First-principles data

Formula	Symmetry	System	lab value	Method	Remark	Result
magnetite (Fe3O4)	Fd-3m	Mn substituting for Fe (6-fold site), 1 in 12	-	DFT (PBEsol)	-	electronic DOS in a window of about ±0.4 eV centered on the Fermi energy 0.550 states/eV per atom; spin polarization near the Fermi level -49.61 %; total spin moment ms of the cell 13.26 μB; maximum local spin moment 3.397 μB
LiGaAsI	R3m	(11-20) surface, 12.4 Å film	-	DFT (r2SCAN)	-	calculated lowest direct band-gap energy E_dir 1.371 eV
Mg4H2O5	P-3m1	neutral oxygen-site vacancy (site 2 of 3), relative to the pure elements, supercell of 44 atoms	-	MACE-MPA-0+D3(BJ) (machine-learned potential)	-	formation energy E_f 4.36 eV
monoclinic GaAlO3 (001)	-	t_film = 16.8 Å	-	PBE+D4	-	conduction band minimum below the vacuum level 5.75 eV
In4P2AsSb	R3m	aluminum at the indium position (next to 3 P and 1 Sb), substituted fraction x = 1/16	-	DFT (LDA)	-	calculated HOMO-LUMO gap 0.000 eV
VCoSi	Pnma	(100) surface, 11.8 Å film	-	DFT (PBE)	-	WF 4.83 eV
theta-aluminum(III) oxide (100)	-	t_film = 22.9 Å	Al2O3 (phase not stated): mean surface energy 0.905 J/m² (face)	AM05	doubtful: it includes the strain energy of another functional's geometry	surface energy 0.63 J/m2
rhombohedral elemental antimony (11-20)	-	t_film = 4.4 Å	-	DFT (PBE)	-	surface energy 0.24 J/m2